Calculated properties

DFT (r2SCAN) gives Ni4RuZn5 (Pmmm) (remark: metallic, and in good metals electrons carry most of the heat) a ratio of bulk modulus to shear modulus of 2.58, a v_l of 5.38 km/s, a v_t of 2.72 km/s, a mean acoustic wave velocity of 3.05 km/s, a T_D of 397 K and a minimum lattice contribution to the thermal conductivity of 1.2 W/(m·K).

DFT (r2SCAN) gives Sc₃HfIr₂ (No. 26) (remark: metallic, and in good metals electrons carry most of the heat) a ratio of bulk modulus to shear modulus of 4.25, a v_l of 3.79 km/s, a v_t of 1.60 km/s, a mean acoustic wave velocity of 1.81 km/s, a T_D of 199 K and a minimum lattice contribution to the thermal conductivity of 0.53 W/(m·K).